Computed values

Q: What does harmonic transition-state theory on r2SCAN+rVV10//rev-vdW-DF2 give for the surface reaction Al(iPr-amd)(CH3)2(ads) → Al(CH3)2(ads) + iPr-amd(ads) on CoAl(110) (Al/Co termination) (iPr-amd: N,N'-diisopropylacetamidinate) (remark: the same calculation in rev-vdW-DF2 missed its lab check on barriers; the slab's lower magnetic state isn't used)?
A: The log10 of the forward rate constant in s⁻¹ (200 °C) is 12.3, the log10 of the forward rate constant in s⁻¹ (300 °C) is 12.5, the log10 of the forward rate constant in s⁻¹ (400 °C) is 12.7, the log10 of the backward rate constant in s⁻¹ (300 °C, per site at unit coverages) is 8.6 and the log10 of the reaction probability per collision from the gas (300 °C) is 0.0.